Calculated properties

TiTaMo4 (F-43m); PET-OMAD-S (machine-learned potential); mean atomic volume 16.5 Å3/atom
ordered Ti0.75Hf0.25 (P63/mmc, hexagonal); hybrid DFT (HSE06); calculated Eg 0.00 eV
intermetallic Ti2Ni3 (I4/mmm, tetragonal); PBEsol+DMFT; maximum long-time d-shell magnetic moment in the paramagnetic phase 0.118 μ_B; largest unscreened (instantaneous) d-shell local moment 1.624 μ_B; mass enhancement factor 1.258
intermetallic RhAuCd2In2 (P4/mmm, tetragonal), superlattice, 2/2 stacking; DFT (PBEsol); average DOS within approximately ±0.4 eV of the Fermi level 0.451 states/eV per atom; isotropic shear modulus μ (Hill approximation) 17.22 GPa; Young's modulus (Voigt–Reuss–Hill average) 48.45 GPa; C11 109.6 GPa; C12 77.70 GPa; C13 74.77 GPa
HgCN2 (R-3m); PET-MAD-S 1.6 (machine-learned potential); C11 95.12 GPa; C12 70.53 GPa; C13 73.88 GPa; C33 198.6 GPa; C44 2.45 GPa; highest Γ-point phonon frequency of the simulation cell 1961 cm-1
ZnSiO3 (zinc metasilicate) (R3c, rhombohedral); DFT (r2SCAN); electron band mass 0.34 mₑ
zirconium tantalum niobium nitride ZrTaNbN (P4mm, tetragonal), superlattice, 1/1 stacking; DFT (r2SCAN); formation energy from the elements -0.96 eV/atom
lithium thallium chloride LiTlCl4 (C2/m, monoclinic); rev-vdW-DF2 (remark: doubtful); hole effective mass (harmonic mean over directions) 1.368 mₑ
strontium zirconium nitride SrZrN2 (R-3m, rhombohedral); DFT (PBEsol); formation energy from the elements -1.46 eV/atom
O1-lithium titanium disulfide; HISS; calculated Eg 0.00 eV
cesium potassium ruthenium iodide CsKRuI6 (F-43m, cubic), superlattice, 1/1 stacking; DFT (PBEsol); density ρ 5.089 g/cm3; mean nearest-neighbour (NN) spacing 2.951 angstrom; a-axis lattice constant 11.05 angstrom; average distance from K to its 12 nearest neighbors 3.909 angstrom; average distance from Cs to its 12 nearest neighbors 3.909 angstrom
FePtNiCu (I-4m2); DFT (LDA); formation energy from the elements -0.10 eV/atom